Calculated properties

Task: estimate the PET-MAD-S 1.6 (machine-learned potential) result for CNbSiTi (No. 160).
Answer: volume 13.5 Å3/atom

Q: What does MACE-MPA-0 (machine-learned potential) give for Cd2O5Zn3 (No. 71) (at 4 GPa)?
A: The volume is 11.7 Å3/atom.

Q: What does PBEsol give for AlN3Sc2 (No. 71) (+1% biaxial strain in the (001) plane)?
A: The volume is 10.4 Å3/atom.

Task: estimate the PBE result for LiMg2Pd (No. 225).
Answer: volume 17.1 Å3/atom